- SnPt$_{3}$Se$_{8}$ (C2/m), biaxially strained by +2% in the (100) plane: PBE+D3(BJ) density of states within about 0.4 eV of the Fermi level 0.239 states/eV per atom, energy relative to the unstrained cell 7.870 meV/atom, mean in-plane stress, positive in tension 2.974 GPa
- Ta$_{2}$WMoS$_{8}$ (Pmm2): DFT (LDA) density of states within about 0.4 eV of the Fermi level 0.412 states/eV per atom
- InCu3O2 (Cmme): DFT (LDA) density of states within about 0.4 eV of the Fermi level 0.242 states/eV per atom
- LiMg14MnO16 (P4/mmm): DFT-PBE density of states within about 0.4 eV of the Fermi level 0.053 states/eV per atom, spin polarisation near the Fermi level 99.67 %, largest spin moment on one atom 3.925 μB
- IrPt4Al7 (P2/m): DFT-PBEsol density of states within about 0.4 eV of the Fermi level 0.321 states/eV per atom
- GaAlNP (Cm), biaxially strained by -0.8% in the (001) plane: DFT-PBEsol density of states within about 0.4 eV of the Fermi level 0.040 states/eV per atom, energy relative to the unstrained cell 1.266 meV/atom, mean in-plane stress, positive in tension -1.617 GPa
- Hf$_{3}$ZrTi$_{2}$N$_{6}$ (P-1), biaxially strained by -0.8% in the (001) plane: DFT-r2SCAN density of states within about 0.4 eV of the Fermi level 0.356 states/eV per atom, energy relative to the unstrained cell 2.232 meV/atom, mean in-plane stress, positive in tension -4.105 GPa
- NiAuAg$_{6}$In$_{4}$ (Cm), biaxially strained by +1% in the (010) plane: DFT-r2SCAN density of states within about 0.4 eV of the Fermi level 0.342 states/eV per atom, energy relative to the unstrained cell 1.242 meV/atom, mean in-plane stress, positive in tension 1.073 GPa
- tetragonal bilayer strontium ruthenate, uniaxially strained by -1.5% along [110]: DFT-PBE density of states within about 0.4 eV of the Fermi level 0.409 states/eV per atom, spin polarisation near the Fermi level -25.46 %, largest spin moment on one atom 1.335 μB, energy relative to the unstrained cell 1.809 meV/atom, uniaxial stress, positive in tension -2.431 GPa
- Ta$_{2}$Mo$_{2}$S$_{5}$Se$_{3}$ (Pm): DFT (LDA) (remark: doubtful) density of states within about 0.4 eV of the Fermi level 0.464 states/eV per atom
- CdTe (I4/mmm): SCAN (remark: doubtful) density of states within about 0.4 eV of the Fermi level 0.321 states/eV per atom
- zirconium monosilicide (ZrSi) (Pnma), at the lattice parameters of TiSi: DFT-PBEsol density of states within about 0.4 eV of the Fermi level 0.243 states/eV per atom